| Formula | Space group | Case | Theory | Remark | Result | experimental value |
|---|---|---|---|---|---|---|
| gas-phase reaction SiH2(NHtBu)2 + HF → SiHF(NHtBu)2 + H2 | - | - | ωB97M(2)//PBE0-D3(BJ) | - | ΔH_298K for the reaction -148.2 kJ/mol | - |
| monoclinic indium gallium zinc oxide | P2/m | N-vacancy pair (N_O–V_Zn), Ga and Zn ordered in rows, charge -2, spin 1/2, on the O site with 2 Ga and 2 Zn at a mean 2.03 Å, about Cs symmetry, nucleus: O with 2 Ga at 1.81 to 1.97 Å and 1 Zn at 1.91 Å, 2.84 Å from the atom with the most spin, mean of 2 alike | DD-PBE0 on HSE06 geometries | - | a_iso(¹⁷O) -10.0 MHz; ¹⁷O anisotropic HFCC A_aniso (A∥ = A_iso + 2A_aniso) -3.44 MHz; ¹⁷O quadrupole coupling constant 4.32 MHz; ∫(ρ↑ − ρ↓) dV over the atom's Voronoi cell 0.018 electrons | - |
| tetragonal dizirconium silicide | I4/mcm | 0.2 at.% excess Si | RPBE + transition-state theory with r²SCAN vibrations | the same calculation in r2SCAN missed its lab check on diffusion in compounds; a lower path may exist | in-plane (basal) diffusion activation energy Q at 300 °C for net transport of entire formula units (not tracer diffusion) 4.30 eV; common logarithm of the basal-plane net-transport diffusivity (not the tracer value) of whole formula units in cm²/s at 100 °C -59.0; common logarithm of the basal-plane net-transport diffusivity (not the tracer value) of whole formula units in cm²/s at 300 °C -38.8; common logarithm of the basal-plane net-transport diffusivity (not the tracer value) of whole formula units in cm²/s at 400 °C -33.2 | - |
| Mo(110)-(2×1) with 0.5 ML of O in threefold hollow sites | - | Hf atom (in C9H17HfN2; bonded to 2 N and 5 C, and to 2 O of the surface) of reacted HfCp(NMe2)3 (split into C9H17HfN2 (on Mo and O) and C2H6N (on Mo)), coverage 0.89 per nm² | r²SCAN+rVV10 | other products may be lower | shortest Hf-N bond distance 2.07 Å; maximum Hf–N bond length 2.23 Å; shortest Hf-C bond distance 2.50 Å; maximum Hf–C bond length 2.61 Å; shortest Hf–O bond length to the surface 2.13 Å; longest Hf–O bond length to the surface 2.19 Å | - |
| unimolecular decomposition of the free BiH cation to H + Bi⁺ | - | - | ωB97M-V//ωB97X-D3(BJ) | not checked against measurements; an atom's spin-orbit lowering may be too small | dissociation energy at 0 K 1.45 eV | - |
| wurtzite Al0.67Sc0.33N carrying Be on the cation sublattice at 4.17% site occupancy and O on the anion sublattice at 4.17% site occupancy | - | stress-free, one quasi-random Al30Sc16Be2N46O2 cell, uniform polarization reversal through the layered hexagonal structure | HSE06 on r²SCAN+rVV10 geometries | - | calculated VBM–CBM gap (at the transition state) 2.87 eV | - |
| monoclinic Hf0.5Zr0.5O2 (P21/c) alloyed with Gd and Ta at 12.5% and 12.5% of the metal sites, respectively | - | stress-free, one quasi-random Hf12Zr12Gd4Ta4O64 cell | r2SCAN | not checked against measurements | energy relative to the polar orthorhombic Pca2_1 phase -31.4 meV per formula unit | - |
| AuBe | P213 | r2SCAN structure | r²SCAN + SOC | - | ρ₀λ product (constant mean free path approximation) 15.0 ×10⁻¹⁶ Ω m² | - |
| an extra Cd atom in fluorosilicate glass (SiOF) with 7% F | - | charge 0, mean over cells | r2SCAN | not checked against measurements; the glass is a bond-switching model | energy barrier to migrate 10 Å from the most stable site 1.40 eV | - |
| antipolar orthorhombic (Pbca) HfO2 with Sc on 3.12% of the cation sites and Ta on 3.12% of the cation sites | - | stress-free, one quasi-random Hf30ScTaO64 cell | r²SCAN+rVV10 | - | CN_eff(O) 3.4; average bond length l_av of O 2.128 Å | - |
| anatase-type TiO2 with a clean exposed (101) plane | - | ordered monolayer of the thiol C4H10S (R-SH → RS* + H*, R = butyl, H* on a surface anion), 3.45 molecules per nm², 2 per cell | rev-vdW-DF2 | this kind of calculation missed its lab check; protons moved, so the layer isn't quite the equation's product | monolayer height, measured from the uncoated surface's highest atom to the molecules' highest atom with H omitted 4.6 Å | - |
| the aqueous conversion of [VO2Cl(H2O)3] (distorted octahedral, singlet) to [VO2Cl(H2O)2] (trigonal bipyramidal, singlet) | - | balanced by liquid water | LC-ωPBE-D3(BJ)/SMD//B3LYP-D4 with no outer waters | not checked against measurements | standard Gibbs energy difference (products − reactants) at 25 °C -1.1 kJ/mol | - |
| a-InGaZnO (In:Ga:Zn = 4:1:1) | - | O atom (bonded to 3 In; 2.69 Å from the defect) at an O vacancy holding one H (charge +1; as H on metal; the missing O was bonded to 2 In and 1 Ga; nearest metals In at 2.0 Å, In at 2.2 Å, Ga at 2.9 Å, In at 3.3 Å and In at 3.9 Å) | LAK on r²SCAN geometries | such values missed their lab check; a learned potential made the glass; includes a lasting rearrangement of the glass | ¹⁷O quadrupole coupling constant (C_Q) 3.13 MHz | - |
| the gas-phase reaction Al(C2H5)F2 → AlF2 + C2H5 | - | - | ωB97M-V//PBE0-D3(BJ) | not checked against measurements | ΔH_298K of reaction 339.4 kJ/mol | - |
| bare W(100) | - | one impact of a neutral 25 eV He atom, incident along the normal, on a line that passes 0.81 Å from W at the top and 1.67 Å from W 1.5 Å below the top, slab at 0 K | r2SCAN | not checked against measurements; one trajectory, not a mean; too near zero to tell its sign | net impact-induced energy change after slab relaxation, counting departed species at rest and taking the unimpacted slab plus free projectile as zero 0.00 eV | - |
| wurtzite-structure GaN with 8.33% of its cation sites occupied by Lu | - | (0001) film at -2% biaxial strain, one quasi-random Ga44Lu4N48 cell | r²SCAN+rVV10 | - | CN_eff(Ga) 4.0; average bond length l_av of Ga 1.933 Å; CN_eff(Lu) 4.0; average bond length l_av of Lu 2.125 Å; CN_eff(N) 3.9; average bond length l_av of N 1.941 Å | - |
| α-germanium | - | substitutional S (S_Ge), charge +1, 1 unpaired electron, no free-carrier scattering, 1e20 defects/cm³ | r²SCAN + T-matrix and Boltzmann transport | this method missed its lab check on dopants that give free carriers; leaves out scattering by the defect's spin or reorientation; sensitive to a small gap between the defect's levels | lattice thermal conductivity reduction at room temperature 48 %; 300 K thermal resistivity rise due to defects 15 m K/kW | - |
| α-Al2O3 (0001) (hydroxylated, bridging OH: 15.3 nm⁻²) | - | O atom (bonded to W) of intact adsorbed WOF4, coverage 0.73 per nm² | r²SCAN+rVV10 | - | bond distance R(O–W) 1.68 Å; vertical offset Δz from the highest non-H atom of the pre-adsorption surface 4.3 Å | - |
| orthorhombic platinum monosilicide(201) slab | Pnma | outer planes as cut: Si/Si/Pt/PtSi at depths of 0.0/0.3/0.6/0.9 Å, axes: 5.7 × 3.6 × 6.0 Å | optB88-vdW//rev-vdW-DF2 | not checked against measurements | workfunction 5.02 eV | PtSi (Pnma): work function = 5.4 eV (approximate mid-value of reported values) |
| reaction cyclo[CH2CH2CH2CH2CH2]* → cyclo[CH2CH2CH2CH2CH]* + H* on Si-terminated TiSi(210) (axes b < c < a) | - | - | harmonic transition-state theory on RPBE//rev-vdW-DF2 | - | log10 k_b (s⁻¹ per site, unit coverages) at 300 °C 8.0; log10 of the fraction of gas-phase collisions with the surface that lead to reaction at 300 °C -17.0 | - |
| a-Si3N4 with 4.3 NH2/nm² and 4.3 NH/nm² | - | reaction N-[C2H6ClSi]* + Hf(NMe2)4 → N-Hf(NMe2)3* + [C2H6ClSi]NMe2 (Hf(NMe2)4 = tetrakis(dimethylamido)hafnium) at a full inhibitor layer of dichlorodimethylsilane (bound by SiMe2Cl2 + H* → SiC2H6Cl* + HCl; 2.6 per nm²), 1.16 nm² cell | optB88-vdW//r²SCAN+rVV10 | not checked against measurements; from a constrained structure, not a true saddle; its edge-sharing tetrahedra may be unusually reactive; one patch of a glass that a learned potential made; the slab has a lower form | transition-state energy relative to the separated reactants 3.69 eV; activation barrier relative to the adsorbed state 4.72 eV | - |
| a-InGaZnO (In:Ga:Zn = 3:1:2) | - | O atom (bonded to 3 In and 1 Zn at 1.95 to 2.29 Å), defect-free, quenched sample 7 | LAK on r²SCAN geometries | such values missed their lab check; a learned potential made the glass | ¹⁷O quadrupole coupling constant (C_Q) -1.77 MHz | - |
| the gas-phase dissociative electron attachment e⁻ + HF → F⁻ + H | - | - | B2GP-PLYP-D3(BJ)//ωB97X-D3(BJ) | not checked against measurements | 0 K thermochemical limit for the reaction 2.33 eV | - |
| bare platinum(111) | - | reaction MoF6 → MoF5* + F*, 1.07 nm² cell, gas at 10 Pa | transition-state theory on r²SCAN+rVV10 | this method missed its lab check on sticking probabilities; a higher saddle may lie on the way; its electronic state is in doubt | log10 of the rate constant of the reverse reaction in s⁻¹ at 250 °C 11.2 | - |